{"compound": "Ca2LuSbO6", "space_group": "R-3, rhombohedral", "system": "V_Ca^{0}, 40-atom cell, from the pure elements", "method": "r2SCAN", "defect formation enthalpy ΔHf [eV]": 9.68}
{"compound": "HgTeO3", "space_group": "P-1, triclinic", "system": "Ga_Hg (5-fold site), 1 in 8", "method": "r²SCAN+D3(BJ)", "calculated largest Eg near the Fermi energy [eV]": 1.472, "calculated electronic gap between occupied and empty levels [eV]": 0.256}
{"compound": "MoVPt2Se8", "space_group": "P2, monoclinic", "system": "Vac_Se^{0} (site 2 of 4), 24-atom cell", "method": "rVV10", "remark": "doubtful: the average over energy may be far from the value at the Fermi level itself, and can even change the other way", "N(E) within ~0.4 eV of EF [states/eV per atom]": 0.416}
{"compound": "La2PdRh", "space_group": "Pm, monoclinic", "method": "PBEsol", "polycrystalline shear wave velocity [km s⁻¹]": 1.503, "ΘD (elastic) [K]": 176.6}
{"compound": "MoPt3", "space_group": "Pmmm, orthorhombic", "system": "Ni_Pt (next to 4 Mo and 8 Pt), 16.7% Ni", "method": "optB86b-vdW", "N(E) within ~0.4 eV of EF [states/eV per atom]": 0.870}
{"compound": "Hf2ZnIn (110)", "space_group": "P4/mmm, tetragonal", "system": "4.3 Å film", "method": "r²SCAN+SOC", "N(E) within ~0.2 eV of EF [states/eV per atom]": 1.541}
{"compound": "Ca2ZnNSb", "space_group": "P21/m, monoclinic", "method": "HSE06", "effective mass of electrons [m_e]": 0.61}
{"compound": "cubic K2LiAlH6", "system": "Zn_Li, 1 in 4", "method": "HSE06", "calculated largest Eg near the Fermi energy [eV]": 2.398, "calculated electronic gap between occupied and empty levels [eV]": 0.000}
{"compound": "RhGaSe3", "space_group": "P21/m, monoclinic", "system": "2D sheet, 3 layers", "method": "r²SCAN+rVV10", "electron affinity χ [eV]": 4.75}
{"compound": "A15 Ta3Au", "system": "Cr_Au, 1 in 8", "method": "r²SCAN+rVV10", "N(E) within ~0.4 eV of EF [states/eV per atom]": 0.957}
{"compound": "SrAl2Te4", "space_group": "Cccm, orthorhombic", "system": "V_Te^{0} (site 2 of 2), 28-atom cell", "method": "HSE06", "calculated largest Eg near the Fermi energy [eV]": 1.596, "calculated electronic gap between occupied and empty levels [eV]": 1.596}
{"compound": "In4Ga3As6Sb", "space_group": "R3m, rhombohedral", "system": "V_In^{0} (site 4 of 4), 42-atom cell, from the pure elements", "method": "TM", "remark": "doubtful: it includes the strain energy of another functional's geometry", "defect formation enthalpy ΔHf [eV]": 2.94}
{"compound": "monoclinic HfO2", "space_group": "P21/c, monoclinic", "method": "r²SCANh", "calculated largest Eg near the Fermi energy [eV]": 5.495, "calculated electronic gap between occupied and empty levels [eV]": 5.495, "lab value": "band gap = 6.0 eV (monoclinic, approximate)"}
{"compound": "CaRuNiSi2", "space_group": "I-4m2, tetragonal", "method": "BEEF-vdW", "remark": "doubtful: it includes the strain energy of another functional's geometry", "heat of formation [eV atom⁻¹]": -0.65}
{"compound": "BiIn3Te6", "space_group": "P21/m, monoclinic", "system": "2D sheet, 1 layer", "method": "rVV10", "heat of formation [eV atom⁻¹]": -0.12}
{"compound": "Zr2Cu2GeSiSb2", "space_group": "P-4m2, tetragonal", "system": "Cu_Si^{0}, 32-atom cell, from the pure elements", "method": "PET-OMat-S (machine-learned potential)", "defect formation enthalpy ΔHf [eV]": 0.90}